Calculated properties

When wz-AlN:Sr,Ti with 4.17% Sr and 4.17% Ti as percentages of all cation sites (fully relaxed, single Al44Sr2Ti2N48 SQS) is calculated with HSE06 on r2SCAN+rVV10 geometries (remark: this method missed its lab check), the calculated band gap Eg (counting any defect levels) is 3.90 eV.

We ran DD-r2SCAN on W substituting for Al (W_Al) in wurtzite aluminium nitride (M_tot = 1 μ_B at q = +2, M_tot = 2 μ_B at q = +1) (remark: such barriers missed their lab check, and real ones can be far lower) and found that its Marcus hole-capture barrier, q = +1 is 0.98 eV.

We ran optB88-vdW//rev-vdW-DF2 on vtms adsorbed on Al/Cu-terminated η2-CuAl(001) (axes b < c < a) (vtms: vinyltrimethylsilane, SiC5H12) (remark: the same calculation in rev-vdW-DF2 missed its lab check on binding energies) and found that its harmonic free energy of adsorption at 10 Pa and 200 °C is -0.46 eV, its harmonic free energy of adsorption at 10 Pa and 300 °C is -0.17 eV and its harmonic free energy of adsorption at 10 Pa and 400 °C is 0.11 eV.

We ran r2SCAN on PBEsol geometries on Cl randomly substituted for Mo in molybdenum (#229) (concentration of 12.0 per 100 host sites) (remark: many defects may have changed form on relaxing) and found that its approximate Mo share of the projected DOS at the Fermi level is 97 % and its approximate Cl share of the projected DOS at the Fermi level is 3 %.

We ran optB88-vdW//rev-vdW-DF2 on the reaction Ti(CH3)2Cp2* + H* → Ti(CH3)Cp2* + CH4* on Si-terminated C49-TiSi2(021) (axes a < c < b) (remark: this method puts whole depositions too far uphill) and found that its reaction energy for separately adsorbed reactants and products is -0.08 eV.

When O3 adsorbed on the bare (10-10) facet of Ru (molecular adsorption, coverage 1.09 nm⁻²) is calculated with vdW-DF2 (remark: at best metastable, as a reacted form is lower in r2SCAN+rVV10), the shortest O(adsorbate)-Ru(surface) bond length is 1.91 Å.

We ran LAK on r2SCAN geometries on an In atom (bonded to 6 O; 3.74 Å from the defect) at an O vacancy (charge +2; the missing O was bonded to 2 In and 2 Ga; nearest metals Ga at 2.4 Å, In at 2.5 Å, Ga at 2.6 Å, In at 2.9 Å and In at 3.6 Å) in amorphous In-Ga-Zn oxide (In:Ga:Zn = 2:3:1) (remark: such values missed their lab check, which had only other elements; a learned potential made the glass; the sign means little, as η is near 1) and found that its indium-115 quadrupolar coupling C_Q is 291 MHz.

We ran DFT (PBEsol) on the band of the Mo-O stretch of O bonded to Mo (one mode per cell) at the reacting site before the step O-MoOCl3* + H2S → O-MoOCl2(SH)* + HCl (earlier: MoOCl4 binds at O-H and loses Cl as HCl) on Q³ α-cristobalite SiO2(101) surface (4.9 SiOH nm⁻²) (1.6 nm² supercell) (remark: such values missed their lab check in r2SCAN+rVV10) and found that its harmonic wavenumber is 1038 1/cm.

We ran rev-vdW-DF2 on the saddle point for S migration into the Si-terminated (10-12) surface of TaSi2 (sulfur coverage 1.0 nm⁻², connecting the most favorable sites at most 2.15 Å and 2.15–4.3 Å beneath the surface) (remark: the saddle leads to a state with a displaced host atom) and found that its maximum displacement of the host atoms is 1.13 Å and its elastic strain energy stored in the host lattice is 4.30 eV.

We ran DFT (PBEsol) on the band of the twist of CH2 bonded to two C (mixed with the wag of CH2 bonded to two C; C-C stretch of CH2 bonded to two C; the higher in wavenumber of 2 such; 2 modes per cell) at the reacting site after the step Ru(chd)(CO)3 → Ru(chd)(CO)2* + CO (chd = 1,3-cyclohexadiene) on hydroxylated alpha-Al2O3 (0001) carrying 15.3 × 10¹⁴ bridging OH/cm² (1.4 nm² supercell) (remark: not checked against measurements; the product may have lower forms) and found that its infrared band strength per cell for out-of-plane polarisation is 1.0 km/mol.

When interstitial Ag (Ag_i) in wurtzite cadmium monosulfide is calculated with DD-RSH-CAM, the nearest-neighbor Ag-S distance (charge state +1) is 2.65 Å.

We ran HSE06 on r2SCAN+rVV10 geometries on a free-standing (001) film of 6 cation layers cut from polar orthorhombic (Pca21) ZrO2 (polar axis c, with 2 NH3 taken up on each face per 27 Å² cell, faces named by its polarization as cut) (remark: not checked against measurements; the lowest empty level may be a vacuum state; the film left that phase as it relaxed, and what it became depends on the search; sensitive to the arrangement of H; the k-mesh can miss a band edge) and found that its electron affinity (EA) on the face with negative polarisation charge is 0.58 eV and its calculated band gap Eg (counting any surface states) is 4.45 eV.

We ran r2SCAN+rVV10 on a surface Si atom (bonded to F, and to 2 F and N of the adsorbate; 0.4 Å below the adsorbate-free surface's top heavy atom) beside reacted NF3 (split into N (on Si) and 3 × F (on Si)) on F-covered Si(100)-p(2×1) with all dimers doubly occupied (one F per dimer Si) (surface coverage 0.85 nm⁻²) (remark: other products may be lower) and found that its Si-F bond distance is 1.58 Å, its shortest surface–adsorbate Si–F distance is 1.56 Å, its longest Si–F(ads) bond length is 1.58 Å and its surface–adsorbate Si–N bond length is 1.71 Å.

When a Zn atom (bonded to 5 O; 2.37 Å from the defect) at interstitial H (charge +1; as a hydroxyl; nearest metals Ga at 2.3 Å, Zn at 2.4 Å, Zn at 2.8 Å, Ga at 3.0 Å and Ga at 3.3 Å) in a-GaZnO (Ga:Zn = 5:1) is calculated with DFT (r2SCAN) (remark: not checked against measurements; a learned potential made the glass; without the cell's charged background, about 0.2 eV higher per unit of positive charge; with the core hole its sign may differ), the initial-state Zn 1s core-level binding energy shift relative to the Zn average in the defect-free film is 0.16 eV and the change in the atom's initial-state Zn 1s binding energy on introducing the defect is 0.18 eV.

When the H-decorated N_O defect in the near-interface region of a-Al2O3 on bixbyite In2O3(001) (in bixbyite In2O3, 2.5 Å from interface 1) is calculated with DFT (r2SCAN) (remark: one site in one model; a metastable level in HSE06; the passivant doesn't stay bonded at the defect; includes a wider rearrangement of the stack; an unsure charge correction; its depth differs with its charge; the same calculation in HSE06 missed its lab check), the +5/+4 ionization level above the VBM of bixbyite In2O3 is 1.44 eV.

We ran HSE06 on HSE06+D3(BJ) geometries on an O atom (bonded to 1 H at 0.96 Å and 2 Hf at 2.07 to 2.19 Å; 2.6 Å from the defect's centre; 1.6 Å into the amorphous HfO2 from the interface) at interstitial H (charge -1; 1.2 Å into the amorphous HfO2 from the interface) in a stack of amorphous HfO2 film on a monolayer of WSe2 (remark: one small model of the interface) and found that its ground-state IAO charge of O is -0.75 e.

When Ir substituting for Hf (Ir_Hf) in baddeleyite-type hafnium(IV) oxide (charge 0, spin 1/2, about C1 symmetry, nucleus: O with 3 Hf at 2.08 to 2.13 Å, 2.67 Å from the atom with the most spin) is calculated with r2SCAN on HSE06 geometries, the ¹⁷O quadrupolar coupling constant CQ is 0.89 MHz and the atomic spin population (Voronoi partitioning) is 0.073 electrons.

We ran DFT (r2SCAN) on Zr diffusion via vacancies in tungsten monocarbide (#187) (substituting for W, as a complex with a vacant W site) (remark: this method missed its lab check; may not be converged with the cell's size) and found that its activation energy of diffusion at a fixed vacancy concentration is 3.20 eV.

When a freestanding (101) thin film (t = 1.13 nm) of ditungsten nitride (#141) (T = 300 K, J ∥ [010], thickness 18 atomic layers, W outermost on both faces, cuts 0.94 Å above the N/W layer beneath) is calculated with PBEsol + non-self-consistent spin-orbit coupling on rescaled r2SCAN geometries (remark: not checked against measurements; functionals differ widely on its moments), the ballistic conductance divided by width (Gb/W) is 5.92 G₀/nm, the Sharvin conductance per unit area is 0.408 ×10¹⁵ S/m², the ballistic conductance per unit area relative to bulk is 0.458 and the σ/σ_bulk in the constant relaxation time approximation with τ = τ_bulk is 0.214.

We ran harmonic transition-state theory on RPBE//rev-vdW-DF2 on the reaction Cu(P(CH3)3)(acac)* → Cu(acac)* + P(CH3)3* on Al-terminated θ-CuAl2(001) precovered with 15.9 Al per nm² (1.83 nm² cell, acac: acetylacetonate) (remark: may be too fast, as any rise to the separated fragments isn't counted) and found that its log10 of the reactive sticking probability at 300 °C is -0.8.

We ran DD-r2SCAN on Ni substituting for Cd (Ni_Cd) in sphalerite-type cadmium(II) telluride (M_tot = 2 μ_B at q = 0, M_tot = 1 μ_B at q = -1) (remark: from an extrapolated curve; such barriers missed their lab check, and real ones can be far lower) and found that its classical hole capture barrier at charge -1 from the configuration coordinate diagram is 2.16 eV.

We ran hybrid DFT (HSE06) on Cu substituting for Y (Cu_Y) in C-type yttrium sesquioxide (charge +1, spin 1/2, on the Y site with 6 O at a mean 2.28 Å, about C1 symmetry, nucleus: O with 1 Cu at 1.91 Å and 3 Y at 2.35 to 2.74 Å, 3.05 Å from the atom with the most spin) and found that its spin-up minus spin-down p occupation in the atom's PAW sphere is 0.027 electrons.

When the reaction Co(acac)3* → Co(CH3C(O)CHC(CH2)O)(acac)2* + H* on Si-terminated CoSi2(111) precovered with 2.0 N(CH3)2 per nm² (1.49 nm² cell, acac: acetylacetonate) is calculated with RPBE//rev-vdW-DF2, the apparent activation energy relative to the gas-phase reactant is 3.38 eV.

We ran RPBE on hafnium(IV) carbide (#225) (stretched along [111], otherwise unconstrained) (remark: past the first instability in r2SCAN) and found that its Cauchy stress at 17.5% tensile strain is 58.8 GPa, its Cauchy stress at 20% tensile strain is 63.7 GPa, its Cauchy stress at 22.5% tensile strain is 67.7 GPa, its Cauchy stress at 25% tensile strain is 71.0 GPa, its Cauchy stress at 27.5% tensile strain is 73.5 GPa and its Cauchy stress at 30% tensile strain is 75.3 GPa.

When the metal atom (of those within 4 Å) whose 1s level changes most at interstitial H (charge +1) in InGaZnO4 in the amorphous phase is calculated with LAK on r2SCAN geometries (remark: such values missed their lab check, which had only other elements; a learned potential made the glass; some sites include a lasting rearrangement of the glass), the unsigned ¹¹⁵In QCC (C_Q), avg. of 13 In sites is 224 MHz, the min. absolute ¹¹⁵In QCC (C_Q, 13 In sites) is 53 MHz, the ¹¹⁵In nuclear quadrupole coupling constant C_Q (absolute value, maximum over 13 indium sites) is 337 MHz, the 1σ dispersion in the magnitude of C_Q (e²qQ/h) for ¹¹⁵In over 13 indium sites is 72 MHz and the ¹¹⁵In C_Q magnitude (mean of the 6 sites with 6 O neighbors) is 199 MHz.

We ran DFT (r2SCAN) on interstitial Ar (Ar_i) in dititanium nitride (#136) (a further low-energy site, Ar surrounded by 8 Ti and 4 N, offset 1.93 Å from the closest undisplaced Ti position) and found that its lowest of the three local vibrational mode energies of Ar (host atoms fixed) is 24 meV, its Ar vibrational energy ħω (middle of three modes, frozen host lattice) is 44 meV and its energy of the highest of the three local vibrational modes of Ar in a frozen host lattice is 44 meV.

When an In atom (with a share of the trapped electrons; neighbours O at 2.20, 2.26, 2.28, 2.40 and 2.59 Å; nearest metal In at 2.90 Å; 2.02 Å from the defect) at an O vacancy (charge 0; the missing O was bonded to 4 In; nearest metals In at 2.0 Å, In at 2.1 Å, In at 2.2 Å, In at 2.6 Å and Ga at 3.5 Å) in amorphous indium gallium zinc oxide with an atomic ratio of In:Ga:Zn = 3:1:2 is calculated with DFT (r2SCAN) (remark: such values missed their lab check, which had only other elements; a learned potential made the glass; includes a lasting rearrangement of the glass), the indium-115 quadrupolar coupling C_Q is -174 MHz and the quadrupole asymmetry parameter η is 0.41.

When Hf substitution at Mo paired with a neighbouring H adatom, free-standing 2D 2H-MoSe2 is calculated with rev-vdW-DF2 (remark: the same atoms are lower as another defect; such values missed their lab check), the trap level Et − Ev (−/0) is 0.50 eV, the trap depth Ec − Et (−/0) is 0.99 eV and the absolute (0/-1) transition level (vacuum level = 0) is -5.03 eV.

When a C atom (bonded to H and 2 O, and to O of the surface) of intact adsorbed HCOOH on clean β-Ga2O3(010) slab (surface coverage 0.73 nm⁻²) is calculated with r2SCAN ΔSCF on r2SCAN+rVV10 geometries (remark: not checked against measurements; the surface is metastable, as it has a lower form; at best metastable, as a reacted form is lower; a bond of the surface opens), the C 1s BE relative to that of C coordinated to H and 2 O in HCOOH vapor is -0.95 eV, the initial-state C 1s core-level shift vs. C bonded to H and 2 O in gas-phase HCOOH is 1.25 eV and the screening contribution to the C 1s CLS with respect to C bonded to H and 2 O in HCOOH(g) is -2.20 eV.

We ran DFT (PBEsol) on a platinum(335) slab (#225) (miscut from (111), without reconstruction) (remark: not checked against measurements) and found that its surface energy σ is 2.02 J/m². As measured, Pt (Fm-3m) has a mean surface energy of 2.28 J/m² (polycrystal).

When an O vacancy in amorphous In-Zn oxide (In:Zn = 1:2) (156-atom sample no. 6) is calculated with HSE06 (relaxed in HSE06) + transition-state theory with r2SCAN prefactors (remark: a learned potential made the glass; not checked against measurements), the log10 of the diffusion pre-exponential factor D0 in cm²/s, charge state +2, 100 to 400 °C is -0.8.

When O at an interstitial site in amorphous In-Ga-Zn oxide (In:Ga:Zn = 3:2:1 at. ratio) (where it rests as peroxide at charge 0, bond lengths O–In 2.28, 2.43, 2.49 Å on one oxygen end and O–In 2.14, 2.20, 2.43 Å on the other) is calculated with hybrid DFT (HSE06) (remark: a learned potential made the glass; not checked against measurements, and a related check on crystals missed; a single hole may be bound too weakly; one site in one model; a lower form of another sort isn't counted), the U_eff is -0.62 eV.